DFT results

compound & symmetry & case & functional & result & lab value \\
\hline
BaMg$_{2}$Sb$_{2}$ & I4/mmm, no. 139 & - & HSE06 & strong-absorption onset (α = 10 μm⁻¹) 2.173 eV; optical reflectivity at a wavelength of 589 nm 37.34 %; n at 589 nm 4.111; extinction coefficient k at 589 nm 0.345; n at 193 nm 1.016; extinction coefficient k at 193 nm 2.075 & - \\
T-YTaO$_{4}$ & - & - & PBEsol & strong-absorption onset (α = 10 μm⁻¹) 4.765 eV; optical reflectivity at a wavelength of 589 nm 15.68 %; n at 589 nm 2.311; extinction coefficient k at 589 nm 0.000; n at 193 nm 2.654; extinction coefficient k at 193 nm 0.911 & - \\
cubic perovskite SrSiO$_{3}$ & - & - & LC-ωPBE & strong-absorption onset (α = 10 μm⁻¹) 11.91 eV; optical reflectivity at a wavelength of 589 nm 6.076 %; n at 589 nm 1.654; extinction coefficient k at 589 nm 0.000; n at 193 nm 1.709; extinction coefficient k at 193 nm 0.000 & SrSiO3 (amorphous): refractive index 1.633 (at 589 nm) \\
Sr2MgZnP2F2 & P21/m & 2 + 2 superlattice & DD-r2SCANH & strong-absorption onset (α = 10 μm⁻¹) 3.866 eV; optical reflectivity at a wavelength of 589 nm 18.50 %; n at 589 nm 2.509; extinction coefficient k at 589 nm 0.000; n at 193 nm 1.982; extinction coefficient k at 193 nm 2.654 & - \\
ordered La$_{2}$Se$_{1.5}$S$_{1.5}$ & P-1, no. 2 & SL with (m, n) = (2, 2) & GW (G0W0 from r2SCAN) & strong-absorption onset (α = 10 μm⁻¹) 3.116 eV; optical reflectivity at a wavelength of 589 nm 24.79 %; n at 589 nm 2.983; extinction coefficient k at 589 nm 0.038; n at 193 nm 2.444; extinction coefficient k at 193 nm 2.091 & - \\
TiSnO$_{4}$ & Pca2$_{1}$, no. 29 & SL with (m, n) = (2, 2) & r2SCAN & strong-absorption onset (α = 10 μm⁻¹) 3.508 eV; optical reflectivity at a wavelength of 589 nm 17.27 %; n at 589 nm 2.422; extinction coefficient k at 589 nm 0.000; n at 193 nm 2.072; extinction coefficient k at 193 nm 0.898 & - \\
TiGeO4 & P-421m & 2 + 2 superlattice & r2SCAN & strong-absorption onset (α = 10 μm⁻¹) 3.383 eV; optical reflectivity at a wavelength of 589 nm 18.45 %; extinction coefficient k at 589 nm 0.000; n at 193 nm 2.154 & - \\
Cs3Rb3TeSe5 & P31m & 2 + 2 superlattice & HSE06 & strong-absorption onset (α = 10 μm⁻¹) 4.143 eV; optical reflectivity at a wavelength of 589 nm 10.64 %; n at 589 nm 1.968; extinction coefficient k at 589 nm 0.012; n at 193 nm 1.955; extinction coefficient k at 193 nm 1.295 & - \\
ordered Sc$_{0.5}$In$_{0.5}$N & Cmmm, no. 65 & SL with (m, n) = (1, 1) & GW (G0W0 from HSE06) & strong-absorption onset (α = 10 μm⁻¹) 4.002 eV; optical reflectivity at a wavelength of 589 nm 17.09 %; n at 589 nm 2.410; extinction coefficient k at 589 nm 0.000; n at 193 nm 2.974; extinction coefficient k at 193 nm 1.656 & - \\
Ga4Se4TeS & Imm2 & 1 + 1 superlattice & BEEF-vdW & strong-absorption onset (α = 10 μm⁻¹) 2.664 eV; optical reflectivity at a wavelength of 589 nm 24.83 %; n at 589 nm 2.984; extinction coefficient k at 589 nm 0.080; n at 193 nm 1.840; extinction coefficient k at 193 nm 2.032 & - \\
AlGaTe$_{3}$ & Imm2, no. 44 & SL with (m, n) = (1, 1) & PBE0 & strong-absorption onset (α = 10 μm⁻¹) 3.605 eV; optical reflectivity at a wavelength of 589 nm 19.91 %; n at 589 nm 2.611; extinction coefficient k at 589 nm 0.000; n at 193 nm 2.452; extinction coefficient k at 193 nm 2.218 & - \\
post-perovskite MgGeO$_{3}$ & Cmcm, no. 63 & - & GW (G0W0 from r2SCAN) & strong-absorption onset (α = 10 μm⁻¹) 6.568 eV; optical reflectivity at a wavelength of 589 nm 8.303 %; n at 589 nm 1.810; extinction coefficient k at 589 nm 0.000; n at 193 nm 2.058; extinction coefficient k at 193 nm 0.135 & MgGeO3 (phase not stated): refractive index 1.755 (at 589 nm, middle principal value) \\
Sr$_{2}$H$_{2}$O$_{2}$ClBr & P3m1, no. 156 & - & SCAN & strong-absorption onset (α = 10 μm⁻¹) 6.241 eV; optical reflectivity at a wavelength of 589 nm 7.189 %; n at 589 nm 1.733; extinction coefficient k at 589 nm 0.000; n at 193 nm 2.226; extinction coefficient k at 193 nm 0.200 & - \\
K₆OSeS & P3m1 & SL with (m, n) = (1, 1) & mTASK & strong-absorption onset (α = 10 μm⁻¹) 6.934 eV; optical reflectivity at a wavelength of 589 nm 4.979 %; n at 589 nm 1.575; extinction coefficient k at 589 nm 0.000; n at 193 nm 1.932; extinction coefficient k at 193 nm 0.036 & - \\
LiScS$_{2}$ & P3m1, no. 156 & - & vdW-DF2 & strong-absorption onset (α = 10 μm⁻¹) 2.395 eV; optical reflectivity at a wavelength of 589 nm 28.84 %; n at 589 nm 3.319; extinction coefficient k at 589 nm 0.009; n at 193 nm 1.401; extinction coefficient k at 193 nm 1.269 & - \\
tetragonal scheelite BiVO4 & I41/a & - & sX-LDA & strong-absorption onset (α = 10 μm⁻¹) 3.303 eV; optical reflectivity at a wavelength of 589 nm 19.96 %; n at 589 nm 2.615; extinction coefficient k at 589 nm 0.000; n at 193 nm 2.637; extinction coefficient k at 193 nm 1.344 & BiVO4 (phase not stated): refractive index 2.45 (at 670 nm, mean index) \\
YZnAsO & P4/nmm, no. 129 & - & DD-r2SCANH & strong-absorption onset (α = 10 μm⁻¹) 3.109 eV; optical reflectivity at a wavelength of 589 nm 27.98 %; n at 589 nm 3.246; extinction coefficient k at 589 nm 0.000; n at 193 nm 1.296; extinction coefficient k at 193 nm 2.255 & - \\
ordered Sn$_{0.5}$Ge$_{0.5}$Se$_{2}$ & I-4, no. 82 & SL with (m, n) = (1, 1) & DD-PBE0 & strong-absorption onset (α = 10 μm⁻¹) 2.745 eV; optical reflectivity at a wavelength of 589 nm 23.87 %; n at 589 nm 2.910; extinction coefficient k at 589 nm 0.000; n at 193 nm 1.978; extinction coefficient k at 193 nm 1.781 & - \\
HfTiGe$_{2}$O$_{8}$ & I-4, no. 82 & SL with (m, n) = (1, 1) & PBEsol & strong-absorption onset (α = 10 μm⁻¹) 2.805 eV; optical reflectivity at a wavelength of 589 nm 19.41 %; n at 589 nm 2.575; extinction coefficient k at 589 nm 0.000; n at 193 nm 2.204; extinction coefficient k at 193 nm 1.282 & - \\
Cs6TeSe5 & P31m & - & HSE06 & strong-absorption onset (α = 10 μm⁻¹) 4.215 eV; optical reflectivity at a wavelength of 589 nm 10.75 %; n at 589 nm 1.975; extinction coefficient k at 589 nm 0.004; n at 193 nm 1.478; extinction coefficient k at 193 nm 1.343 & - \\
SiGe & P21 & 2 + 2 superlattice & HSEsol & strong-absorption onset (α = 10 μm⁻¹) 1.818 eV; optical reflectivity at a wavelength of 589 nm 53.99 %; n at 589 nm 6.181; extinction coefficient k at 589 nm 1.472; n at 193 nm 1.045; extinction coefficient k at 193 nm 2.820 & - \\
CsCN & R3m, no. 160 & - & mTASK & strong-absorption onset (α = 10 μm⁻¹) 8.091 eV; optical reflectivity at a wavelength of 589 nm 3.925 %; n at 589 nm 1.494; extinction coefficient k at 589 nm 0.000; n at 193 nm 1.631; extinction coefficient k at 193 nm 0.000 & - \\
Mg$_{3}$ZnSe$_{2}$S$_{2}$ & Cmm2, no. 35 & SL with (m, n) = (1, 1) & HSE06 & strong-absorption onset (α = 10 μm⁻¹) 4.630 eV; optical reflectivity at a wavelength of 589 nm 13.38 %; n at 589 nm 2.154; extinction coefficient k at 589 nm 0.000; n at 193 nm 2.890; extinction coefficient k at 193 nm 1.281 & - \\
Si & P4$_{3}$2$_{1}$2, no. 96 & - & PBEsol & strong-absorption onset (α = 10 μm⁻¹) 1.635 eV; optical reflectivity at a wavelength of 589 nm 62.34 %; n at 589 nm 6.916; extinction coefficient k at 589 nm 3.287; n at 193 nm 0.637; extinction coefficient k at 193 nm 2.749 & Si (phase not stated): refractive index 3.418 (single crystal, at 299792 nm, at 1 THz, float-zone, high resistivity) \\